LaLuO3 in the hexagonal 4H structure, no external stress
functional: r2SCAN+rVV10
remark: not checked against measurements; the 4H hexagonal cell is probably only metastable; the 4H hexagonal cell's phonons weren't tested
total energy referenced to the perovskite polymorph: 685.7 meV per formula unit